Computed values

Formula  Symmetry  System  measured  Method  Remark  Result
YSc2InN4  Cmmm  +0.5% biaxial strain in the (001) plane  -  sX-LDA  -  calculated smallest direct gap 1.606 eV; energy relative to the unstrained cell 0.742 meV/atom; mean in-plane stress, positive in tension 2.291 GPa
NaBaLaBr6  P3, No. 143  -  -  HSE06  doubtful  hole mass (harmonic mean over directions) 0.879 m_e
Y2Sc2AlN5  Immm, No. 71  -  -  LDA  doubtful: it includes the strain energy of another functional's geometry  energy of formation -1.95 eV/atom
Ba3SSe2  C2/c  -  -  PET-OMAD-S (machine-learned potential)  -  shear modulus (Hill average) 21.50 GPa; Young's modulus (Hill average) 54.62 GPa; Poisson's ratio (Hill average) 0.270; longitudinal speed of sound in a polycrystal 3.743 km/s; transverse speed of sound in a polycrystal 2.099 km/s; elastic Debye temperature 214.4 K
MgSiO3 post-perovskite  Cmcm  +3.38% shear strain between [010] and [100]  unstrained MgSiO3 (enstatite, Pbca): band gap = 8.8 eV (300 K, normal-incidence specular reflectance)  HSE06  -  calculated band gap 7.09 eV
Li3H3N2  Pm, No. 6  -  -  HSE06  -  calculated smallest direct gap 3.486 eV
Rb2H4SeSI2  Pmm2  -  -  HSE06  -  calculated band gap 4.59 eV
Mg3Cu2Ag3  P-62m, No. 189  lattice parameters set to Mg3Pd2Ag3 values  -  HSE06  -  density of states within about 0.2 eV of the Fermi level 0.264 states/eV per atom
Ca3SeC3  P-6m2  +1% biaxial strain in the (0001) plane  -  HSE06  -  calculated smallest direct gap 2.753 eV; energy relative to the unstrained cell 1.870 meV/atom; mean in-plane stress, positive in tension 1.632 GPa
ScInTe2  P63/mmc  -  -  LDA  -  energy of formation -0.89 eV/atom
TiZn2Sn  P4/mmm  -  -  HSE06  -  elastic constant C13 53.78 GPa; elastic constant C33 177.0 GPa; elastic constant C44 61.52 GPa; Poisson's ratio (Hill average) 0.246; longitudinal speed of sound in a polycrystal 5.010 km/s; transverse speed of sound in a polycrystal 2.909 km/s
Zn4N2BrI  R-3m, No. 166  -  -  r2SCAN  -  volume 15.6 Å³/atom
CaAuZn2Sn  Fmm2, No. 42  -  -  HISS+SOC  -  density of states within about 0.4 eV of the Fermi level 0.376 states/eV per atom
Cr3MnGa2  P4mm, No. 99  -  -  vdW-DF2  -  bulk modulus 164 GPa
CdY2SiO6  R-3, No. 148  -  -  AM05  -  energy of formation -2.78 eV/atom
Hg4ZnSe2Te3  R3m, No. 160  -  -  PET-OMat-S+D3(BJ) (machine-learned potential)  -  energy of formation -0.15 eV/atom
potassium aluminum molybdate (KAlMo2O8)  P-3m1, No. 164  -  -  LC-ωPBE  -  calculated band gap 11.32 eV
NaYOsH6  F-43m, No. 216  -  -  PBEsol+D3(BJ)  -  shear modulus (Hill average) 51.18 GPa; Young's modulus (Hill average) 126.3 GPa; elastic constant C11 145.7 GPa; elastic constant C12 45.64 GPa; elastic constant C44 51.95 GPa
Ti3Ta2NbMn3Ru3  Cmm2, No. 35  -  -  r2SCAN  -  mean distance from Ta to its 14 nearest neighbours 2.832 Å
Li2TlPO4  I-42m, No. 121  -  -  PBEsol  -  elastic constant C33 93.10 GPa; elastic constant C44 3.09 GPa; Poisson's ratio (Hill average) 0.411
Sr2SbH  P4/nmm, No. 129  -  -  LDA  -  mean electron mass 0.52 m_e
NbTe3Se8  C2/m, No. 12  -  -  rVV10  -  density of states within about 0.4 eV of the Fermi level 0.419 states/eV per atom; shear modulus (Hill average) 17.06 GPa; Young's modulus (Hill average) 44.01 GPa; highest zone-centre vibration of the computed cell 201.8 cm⁻¹; Poisson's ratio (Hill average) 0.290; longitudinal speed of sound in a polycrystal 3.215 km/s
Zn2NH  R-3m  -  -  LDA  -  energy of formation 0.20 eV/atom
K2Cu2SeTe  P-6m2, No. 187  -  -  PET-MAD-S 1.6 (machine-learned potential)  -  energy of formation -0.76 eV/atom
ullmannite-type IrBiTe  -  -  -  r2SCAN  -  bulk modulus 120 GPa
Ge2SSe3  C2, No. 5  -  -  PBEsol  -  energy of formation -0.25 eV/atom
YCoAl5  P4/mmm  -  -  MACE-MPA-0 (machine-learned potential)  -  energy of formation -0.47 eV/atom
orthorhombic copper germanium selenide  -  -  formation enthalpy = -173.9 kJ/mol (298 K, EMF)  LDA  doubtful: it includes the strain energy of another functional's geometry  energy of formation -0.22 eV/atom
Sn2Si2Ge  Cm, No. 8  -  -  r2SCAN  doubtful: the gap is so narrow that the bands may be inverted  hole mass (harmonic mean over directions) 0.088 m_e
H2HgF4  C2/m, No. 12  under an applied pressure of 1.5 GPa  -  PBE0  -  calculated band gap 5.06 eV
Mg3CdS4  P-4m2, No. 115  -  -  r2SCAN  without LO-TO splitting  top optical phonon 398 cm-1
Ta2AgF12  P-1, No. 2  -  -  HSE06+D3(BJ)  -  density of states within about 0.4 eV of the Fermi level 0.186 states/eV per atom